DFT results

compound; functional; remark; migration energy of the Mo–vacancy pair on Ru sites along [1-100] [eV]; migration energy of the Mo–vacancy pair on Ru sites along [11-2-6] [eV]
Mo diffusion along the (11-21)[1-100] symmetric tilt grain boundary in hcp Ru; RPBE; the same calculation in r2SCAN missed its lab check; 1.37; 1.37